Computed values

LDA gives Ta2Nb3Te4 (Cm, no. 8) a density of states within about 0.4 eV of the Fermi level of 0.615 states/eV per atom.